First-principles data

Compound; Space group; Case; Theory; Result
AuBa2; I4/mmm; Ca(Ba), 1 in every 18 substituted; HSE06; substitutional energy 0.11 eV
InAlW2O8; Pmmm; -; r²SCAN; E_f -2.17 eV per atom
SrCO3; P21/m; (010) surface, 5.1 Å film; r²SCAN; E_surf 0.76 J/m^2
MoVN; P4/nmm; -; r²SCAN; N(E) within ~0.2 eV of EF 0.552 states/eV per atom
Ir3Nb; Pm-3m; -; PBEsol; "N(E) within ~0.2 eV of EF 0.391 states/eV per atom; mean Fermi speed 6.101 10⁵ m/s"
Bi2Sb4S4Te5; -; atomically thin sheet; r²SCAN; ionization potential 5.25 eV
NbMo2VSe8; P-6m2; -; LDA; maximum spin magnetic moment on a single atom 0.652 μB
ErSeO3Cl (010); Pnma; 6.9 Å thick; HSEsol; ionization potential 8.28 eV